Computed values

orthorhombic Ca2Ni9Ga [#65]
functional: DFT (r2SCAN)
average net Bader charge per Ca atom: 1.35 e
average net Bader charge per Ni atom: -0.31 e
average net Bader charge per Ga atom: 0.08 e

orthorhombic Ca11AlAs9 [#45]
functional: DFT (r2SCAN)
average net Bader charge per Ca atom: 1.40 e
average net Bader charge per Al atom: 1.83 e
average net Bader charge per As atom: -1.92 e

tetragonal ErNi2B2C [#139]
functional: DFT (r2SCAN)
average net Bader charge per Er atom: 1.80 e
average net Bader charge per Ni atom: -0.13 e
average net Bader charge per B atom: 0.49 e
average net Bader charge per C atom: -2.51 e

Rb3ScPu2Te6 [C2/m]
functional: r²SCAN+rVV10
average net Bader charge per Rb atom: 0.77 e
average net Bader charge per Sc atom: 1.73 e
average net Bader charge per Pu atom: 1.62 e
average net Bader charge per Te atom: -1.22 e

TlY2CuTe4 [Cmcm]
functional: r²SCAN+rVV10
average net Bader charge per Tl atom: 0.53 e
average net Bader charge per Y atom: 1.85 e
average net Bader charge per Cu atom: 0.17 e
average net Bader charge per Te atom: -1.10 e

tetragonal Pd8Au [#139]
functional: DFT (r2SCAN)
average net Bader charge per Pd atom: 0.02 e
average net Bader charge per Au atom: -0.16 e

tetragonal Ca5Sb3F [#140]
functional: r²SCAN+rVV10
average net Bader charge per Ca atom: 1.42 e
average net Bader charge per Sb atom: -2.06 e
average net Bader charge per F atom: -0.90 e

hexagonal Ba4Ga5 [#194]
functional: DFT (r2SCAN)
average net Bader charge per Ba atom: 0.89 e
average net Bader charge per Ga atom: -0.71 e

tetragonal LaY2Ni [#123]
functional: DFT (r2SCAN)
average net Bader charge per La atom: -0.24 e
average net Bader charge per Y atom: 1.12 e
average net Bader charge per Ni atom: -2.01 e

hexagonal Hf7Ni3 [#186]
functional: DFT (r2SCAN)
average net Bader charge per Hf atom: 0.93 e
average net Bader charge per Ni atom: -2.18 e

cubic CaPd4Sn12 [#204]
functional: DFT (r2SCAN)
average net Bader charge per Ca atom: 1.42 e
average net Bader charge per Pd atom: -0.88 e
average net Bader charge per Sn atom: 0.17 e

tetragonal Ce3Si6N11 [#100]
functional: DFT (r2SCAN)
average net Bader charge per Ce atom: 1.98 e
average net Bader charge per Si atom: 3.18 e
average net Bader charge per N atom: -2.28 e

triclinic AgIrO3 [#2]
functional: DFT (r2SCAN)
average net Bader charge per Ag atom: 0.77 e
average net Bader charge per Ir atom: 1.97 e
average net Bader charge per O atom: -0.91 e

tetragonal La2Au3 [#139]
functional: DFT (r2SCAN)
average net Bader charge per La atom: 1.57 e
average net Bader charge per Au atom: -1.05 e

tetragonal Ru2TiSn [#123]
functional: DFT (r2SCAN)
average net Bader charge per Ru atom: -0.99 e
average net Bader charge per Ti atom: 1.49 e
average net Bader charge per Sn atom: 0.49 e

CaBi2S4 [Cmcm]
functional: r²SCAN+rVV10
average net Bader charge per Ca atom: 1.55 e
average net Bader charge per Bi atom: 1.40 e
average net Bader charge per S atom: -1.09 e

tetragonal Ba4SrTe5 [#139]
functional: r²SCAN+rVV10
average net Bader charge per Ba atom: 1.41 e
average net Bader charge per Sr atom: 1.51 e
average net Bader charge per Te atom: -1.43 e

monoclinic arsenious oxide (As2O3) [#4]
functional: r²SCAN+rVV10
average net Bader charge per As atom: 1.83 e
average net Bader charge per O atom: -1.22 e

La2Ni3Ru [R-3m]
functional: DFT (r2SCAN)
average net Bader charge per La atom: 1.16 e
average net Bader charge per Ni atom: -0.49 e
average net Bader charge per Ru atom: -0.85 e

rhombohedral In3VO6 [#148]
functional: r²SCAN+U
average net Bader charge per In atom: 1.96 e
average net Bader charge per V atom: 1.97 e
average net Bader charge per O atom: -1.31 e

trigonal BiRuSbO6 [#163]
functional: DFT (r2SCAN)
average net Bader charge per Bi atom: 2.11 e
average net Bader charge per Ru atom: 1.88 e
average net Bader charge per Sb atom: 3.00 e
average net Bader charge per O atom: -1.16 e

monoclinic Sr8PdCu2 [#12]
functional: r²SCAN+rVV10
average net Bader charge per Sr atom: 0.70 e
average net Bader charge per Pd atom: -2.29 e
average net Bader charge per Cu atom: -1.64 e

LiGa(NH2)4 [P21/c]
functional: r²SCAN+rVV10
average net Bader charge per Li atom: 0.89 e
average net Bader charge per Ga atom: 1.70 e
average net Bader charge per N atom: -1.35 e
average net Bader charge per H atom: 0.35 e

orthorhombic K2BaCdBiSb [#26]
functional: r²SCAN+rVV10
average net Bader charge per K atom: 0.72 e
average net Bader charge per Ba atom: 1.27 e
average net Bader charge per Cd atom: 0.10 e
average net Bader charge per Bi atom: -1.35 e
average net Bader charge per Sb atom: -1.47 e

orthorhombic Sc2IrPtGa4 [#38]
functional: DFT (r2SCAN)
average net Bader charge per Sc atom: 1.63 e
average net Bader charge per Ir atom: -1.76 e
average net Bader charge per Pt atom: -1.72 e
average net Bader charge per Ga atom: 0.06 e

monoclinic Al(SeH)Se [#6]
functional: r²SCAN+rVV10
average net Bader charge per Al atom: 2.22 e
average net Bader charge per H atom: 0.03 e
average net Bader charge per Se atom: -1.13 e

monoclinic La3MgIn3 [#12]
functional: DFT (r2SCAN)
average net Bader charge per La atom: 1.29 e
average net Bader charge per Mg atom: 1.26 e
average net Bader charge per In atom: -1.71 e

triclinic Ca3V2Si3O12 [#2]
functional: r²SCAN+U
average net Bader charge per Ca atom: 1.61 e
average net Bader charge per V atom: 2.01 e
average net Bader charge per Si atom: 3.30 e
average net Bader charge per O atom: -1.56 e

monoclinic SrTcN3 [#15]
functional: DFT (r2SCAN)
average net Bader charge per Sr atom: 1.60 e
average net Bader charge per Tc atom: 2.01 e
average net Bader charge per N atom: -1.20 e

monoclinic C12H11Br2CuN3 [#4]
functional: r²SCAN+rVV10
average net Bader charge per Cu atom: 1.03 e
average net Bader charge per C atom: 0.23 e
average net Bader charge per N atom: -1.30 e
average net Bader charge per H atom: 0.07 e
average net Bader charge per Br atom: -0.36 e

orthorhombic V3GaC [#63]
functional: DFT (r2SCAN)
average net Bader charge per V atom: 1.00 e
average net Bader charge per Ga atom: -1.11 e
average net Bader charge per C atom: -1.90 e

orthorhombic Ti3Ga [#59]
functional: DFT (r2SCAN)
average net Bader charge per Ti atom: 0.55 e
average net Bader charge per Ga atom: -1.65 e